Simulation summary

## FeMn3P4 (R3)
DFT (PBE) results
volume: 11.4 Å³/atom

## Ir6MoSn (P-6m2)
DFT (PBE) results
volume: 15.2 Å³/atom

## As2S2Se (Pmn2_1)
r2SCAN+rVV10 results
volume: 26.1 Å³/atom

## CaCl3Cs (P6_3/mmc)
r2SCAN+rVV10 results
volume: 31.6 Å³/atom